First-principles data

Ba-Ca-Ag compound BaCa5Ag6 [Cmmm, No. 65] / r²SCAN / L* (CIELAB colour): 77 / a*: -5 / CIELAB yellow-blue coordinate b*: 0.00 / CIELAB chroma C*: 5
Zr-Ir-Au-Al compound Zr3Ir2AuAl3 [P-62m, No. 189] / r²SCAN / theoretical E_g: 0.0 eV
magnesium aluminum oxide MgAl2O4 [R3m, No. 160] / r²SCAN / Bader volume averaged over Mg sites: 4.7 Å^3 / Bader volume averaged over Al sites: 3.3 Å^3 / Bader volume averaged over O sites: 13.6 Å^3
potassium lithium zinc fluoride KLi4Zn3F12 [Im-3, No. 204] / HSE06 / theoretical spin-resolved band gap (one channel): 7.80 eV
lanthanum magnesium tungsten oxide La2MgWO6 [P-1, No. 2] / r²SCAN+U / effective mass of electrons at an angle of 2° to the crystallographic c axis: 2.2 m₀ / m_e* (15° from a*): 8.3 m₀ / electron mass 19° off the [11−1] direction: 31 m₀
La-Ru-Cu compound La3Ru2Cu4 [C2/m, No. 12] / r²SCAN / interband imaginary permittivity ε″ at 3 eV: 15 / interband imaginary permittivity ε″ at 5 eV: 5.6
Pt-Au compound Pt2Au13 [P-1, No. 2] / r²SCAN / bare plasma frequency ω_pl: 6.54 eV / Fermi velocity v_F (rms): 10.2 ×10⁵ m/s / ρ_0λ product: 12.3 ×10⁻¹⁶ Ω m² / minimum plasma frequency: 5.78 eV / ħω_p (max): 7.18 eV / ρ_0λ along the best axis: 10.5 ×10⁻¹⁶ Ω m²
Ba2Cu2Se2S [C2/m, No. 12] / r²SCAN+rVV10 / effective mass of electrons at an angle of 6° to the crystallographic c axis: 0.34 m₀ / effective mass of electrons along the crystallographic b axis: 0.46 m₀ / m_e* (6° from a*): 1.4 m₀
cesium palladium neptunium oxide Cs2PdNp3O12 [R-3m, No. 166] / r²SCAN shifted to the HSE06 gap / theoretical optical absorption onset relative to E_g: 0.52 eV / direct absorption onset at α = 10 μm⁻¹: 3.52 eV / absorption coefficient at 589 nm from direct transitions: 0.00 per μm / photovoltaic efficiency limit of a 0.5 μm film from direct optical transitions: 3.3 %
C9H10N2S [P-1, No. 2] / HSE06 / theoretical direct band gap: 3.54 eV / theoretical fundamental gap including spin–orbit effects: 3.50 eV
Ru-Pt-Al compound Ru5PtAl6 [Immm, No. 71] / r²SCAN / wavelength of the reflectance dip: 600 nm / reflectivity at the dip wavelength: 30 %
Nb-V-Pd compound NbVPd [P-1, No. 2] / r²SCAN / G: 54.0 GPa / modulus of elasticity: 148 GPa / Poisson's ratio (μ): 0.37 / volumetric mass density: 9.04 g/cc / bulk modulus −V(∂P/∂V): 194 GPa / universal elastic anisotropy index: 1.2